DFT results

formula, space group, theory, result, measured
tetragonal Ir₃RhBa₂Sb₄, #115, r2SCAN meta-GGA, ⟨q_Bader⟩(Ba) 1.28 e; ⟨q_Bader⟩(Rh) -0.50 e; ⟨q_Bader⟩(Ir) -1.07 e; ⟨q_Bader⟩(Sb) 0.29 e, -
MnSO4, Cmcm, r2SCAN+U, shear modulus of elasticity 36.9 GPa; Young's modulus of elasticity 93.7 GPa; Poisson's ratio 0.27; density 3.44 g/cm3; bulk modulus B 63.7 GPa; AU 0.49, "density = 3.47 g/cm³ (α, X-ray density, from lattice constants)"
monoclinic C₁₂H₁₄BiBr₅N₂, #4, r2SCAN+rVV10, valence-band separation Ev1 − Ev2 0.00 eV, -
CrS2, P-3m1, r2SCAN+rVV10, Bader volume averaged over Cr sites 9.0 Å³; Bader volume averaged over S sites 21.3 Å³, -